[r2SCAN+rVV10] amorphous SiO2 with 4.1 OH per nm², band of the O-H stretch of hydrogen-bonded OH bonded to Hf and Si (one mode per cell) at the reacting site before the step O-H* + O-HfI3* → (O)2HfI2* + HI (earlier: HfI4 binds at O-H and loses I as HI), 1.5 nm² cell (remark: not checked against measurements; one small patch, and a learned potential made the glass): surface-normal component of the infrared intensity per cell = 130 km/mol
[DFT (PBEsol)] β-Si₃N₄(0001) with 6.0 NH₂/nm² and 6.0 NH/nm², band of the bend of NH bonded to Mo and N (mixed with the rock of NH2 bonded to N; the higher in wavenumber of 2 such; one mode per cell) at the reacting site after the step N-MoF5* + N2H4 → N-MoF4(NHNH2)* + HF (earlier: MoF6 binds at N-H and loses F as HF; one surface proton had also moved), in-plane cell area of 1.5 nm² (remark: not checked against measurements; the product may have lower forms): surface-normal component of the infrared intensity per cell = 0.7 km/mol